Simulation summary

Formula	System	Method	Remark	Thermodynamic threshold energy at 0 K [eV]
gas-phase dissociative electron attachment e⁻ + TaEtCl3 → TaCl3⁻ + C2H5	-	B2GP-PLYP-D3(BJ)//ωB97X-D3(BJ)	not checked against measurements; a ground state's spin is unsure	1.51
electron-impact ion-pair formation from gas-phase TiHCl₃ giving TiCl₃⁺ and H⁻	-	PBE0-D3(BJ)//ωB97X-D3(BJ)	not checked against measurements	10.38
dissociative ionization of gaseous TaOI₂ into TaOI + I⁺ + 2 e⁻ by electron impact	-	B2GP-PLYP-D3(BJ)//ωB97X-D3(BJ)	not checked against measurements; includes a large, rough spin-orbit shift; a ground state's spin is unsure	14.20
gas-phase dissociative ionization e⁻ + ZnMe(CH2Ph) → Zn(CH2Ph) + CH3⁺ + 2 e⁻	-	B2GP-PLYP-D3(BJ)//ωB97X-D3(BJ)	not checked against measurements	12.76
the gas-phase dissociative ionization e⁻ + CoF(CO) → Co(CO) + F⁺ + 2 e⁻	-	B2GP-PLYP-D3(BJ)//ωB97X-D3(BJ)	not checked against measurements	23.17
gas-phase dissociative ionization e⁻ + Ru(EtCp)(dmpd) → Ru(dmpd)⁺ + EtCp + 2 e⁻	dmpd: 2,4-dimethylpentadienyl	B2GP-PLYP-D3(BJ)//ωB97X-D3(BJ)	not checked against measurements	11.25
dissociative attachment (e + Al(OAc) → OAc⁻ + Al, gas phase)	-	ωB97M-V//ωB97X-D3(BJ)	not checked against measurements	2.28
electron-impact ion-pair formation from gas-phase TeOF giving TeO⁺ and F⁻	-	ωB97M-V//ωB97X-D3(BJ)	not checked against measurements	9.69
gas-phase ion-pair formation e⁻ + MgCl(OMe) → Mg(OMe)⁺ + Cl⁻ + e⁻	-	ωB97M-V//ωB97X-D3(BJ)	not checked against measurements	8.56
loss of H⁻ from WHF₄ on gas-phase electron attachment to leave neutral WF₄	-	PBE0-D3(BJ)//ωB97X-D3(BJ)	not checked against measurements	1.78
loss of Cl⁻ from IrH₂Cl on gas-phase electron attachment to leave neutral IrH₂	-	r²SCAN-D4//ωB97X-D3(BJ)	not checked against measurements	-0.03
gas-phase ion-pair formation e⁻ + CH2C≡CH → CHCCH⁺ + H⁻ + e⁻	parent molecule: propargyl radical	r²SCAN-D4//ωB97X-D3(BJ)	not checked against measurements	12.36
loss of S⁻ from CrS₃ on gas-phase electron attachment to leave neutral CrS₂	-	PBE0-D3(BJ)//ωB97X-D3(BJ)	not checked against measurements	0.92
gas-phase dissociative ionization e⁻ + InMe2(AsH3) → InMe(AsH3)⁺ + CH3 + 2 e⁻	-	CCSD(T)//ωB97X-D3(BJ)	not checked against measurements	8.08
capture of a free electron by vapor-phase SiCl₃(OCH₂CF₃) with dissociation to SiCl₃⁻ + OCH₂CF₃	-	PBE0-D3(BJ)//ωB97X-D3(BJ)	not checked against measurements	1.92
gas-phase ion-pair formation e⁻ + SiMe3(OiPr) → SiMe3⁺ + OiPr⁻ + e⁻	-	B2GP-PLYP-D3(BJ)//ωB97X-D3(BJ)	not checked against measurements	9.51